Simulation summary

Within HSE, Pt on Ge's site in diamond-cubic Ge (Fd-3m) (at the measured lattice, charge -1, spin 1/2, about Cs symmetry, nucleus: Ge with 4 Ge at 2.45 Å, 6.2 Å from the atom with the most spin, mean of 2 alike) (remark: sensitive to the k-mesh; rough, as it's sensitive to the k-mesh; the isotropic part lacks core polarization) is found to have a ⁷³Ge Fermi contact hyperfine interaction of -12.5 MHz and an anisotropic ⁷³Ge hyperfine coupling constant b (A∥ = a + 2b) of -2.06 MHz.